Computed values

| compound | space group | functional | remark | enthalpy of mixing ΔH_mix from the C2/m end members Ag8SbP2 and Ag8SbAs2 [meV/atom] |
|---|---|---|---|---|
| Ag8 As1 P1 Sb1 | #5 | DFT (LDA) | doubtful: it includes the strain energy of another functional's geometry | 2.782 |